Q: What does r2SCAN+rVV10 give for As2 Cd1 Ge1 Rb1 (space group P-1, No. 2)?
A: The total magnetic moment per atom is 0.00 Bohr magnetons per atom.

Task: estimate the G₀W₀@HSE06 result for Au2 O3 Sn1 (space group P212121, No. 19) (start: HSE06).
Answer: min. E_g^dir (G0W0, HSE06 start) 1.30 eV and G0W0 offset of the lowest direct gap above the band gap (HSE06 starting point) 0.00 eV

Q: What does DFT (r2SCAN) give for Ba1 Ca2 O3 (space group P-3m1, No. 164)?
A: The electronic dielectric permittivity ε_el (r2SCAN meta-GGA) is 3.77.

Q: What does DFT (r2SCAN) give for Cu2SiO4 (space group I41/amd)?
A: The atomic volume is 10.5 Å³ per atom.

Task: estimate the DFT (r2SCAN) result for Rh1 Sc1 Zn1 (space group Pnma, No. 62).
Answer: density ρ 7.13 g cm⁻³, energy relative to competing phases 72 meV atom⁻¹, atomization energy per atom 4.38 eV atom⁻¹ and density of states at the Fermi energy 0.52 per eV per atom

Task: estimate the hybrid DFT (HSE06) result for zinc-blende CdS (space group F-43m).
Answer: calculated minimum direct band gap 2.11 eV
When it is measured, the band gap is 2.42 eV (sphalerite, 298 K).

Task: estimate the RPBE result for the (001) surface of Ti2Ta2C3 (space group C2/m).
Answer: RPBE-calculated oxygen adsorption energy ΔE_O* -2.787 eV

Q: What does HSE06 with spin-orbit coupling where it matters, averaged at 300 K, over all directions give for Ge1 P4 Sn1 Zn2 (space group I-4, No. 82)?
A: The direction-averaged hole mass from HSE06 is 0.51 m₀.

Task: estimate the DFT (r2SCAN) result for Ba1 Sn1 Zn3 (space group I4mm, No. 107).
Answer: G-modulus 29 GPa and E 73 GPa

Task: estimate the DFT (r2SCAN) result for rutile-type ruthenium dioxide.
Answer: elongation of the Wulff polyhedron 1.19, equilibrium morphology flatness 1, fractional area of the dominant set of symmetry-equivalent faces on the Wulff polyhedron 55 %, Wulff-averaged surface energy 1.41 J m⁻², formation energy at a particle size of 5 nm -1.069 eV atom⁻¹ and sphericity Ψ of the equilibrium particle shape 0.89

Task: estimate the DFT (r2SCAN) result for lithium chromium titanate (space group P4322, No. 95).
Answer: Wulff-averaged surface energy 1.28 J m⁻², fractional area of the dominant set of symmetry-equivalent faces on the Wulff polyhedron 48 %, equilibrium morphology flatness 1.02, elongation of the Wulff polyhedron 1 and formation energy at a particle size of 5 nm -2.716 eV atom⁻¹

Task: estimate the DFT (r2SCAN) result for Cu1 Mg1 O4 V1 (space group Cmcm, No. 63).
Answer: density ρ 4.40 g cm⁻³, energy relative to competing phases 18 meV atom⁻¹ and atomization energy per atom 5.36 eV atom⁻¹